Calculated properties

Task: estimate the ωB97M-V//ωB97X-D3(BJ) result for the gas-phase dissociation GaF3(thf) → GaF3 + THF (thf: tetrahydrofuran) (remark: not checked against measurements).
Answer: bond dissociation energy at 0 K 1.43 eV

Task: estimate the ωB97M-V//ωB97X-D3(BJ) result for the reaction SnH₃F(g) → SnH₃(g) + F(g) (remark: not checked against measurements).
Answer: bond dissociation energy at 0 K 5.00 eV

Task: estimate the r²SCAN-D4//ωB97X-D3(BJ) result for the reaction MnO₂(g) → MnO(g) + O(g) (remark: not checked against measurements).
Answer: bond dissociation energy at 0 K 4.68 eV

Q: What does CCSD(T)//ωB97X-D3(BJ) give for the gas-phase dissociation P(iPr)Cl2 → P(iPr)Cl + Cl (remark: not checked against measurements)?
A: The bond dissociation energy at 0 K is 3.44 eV.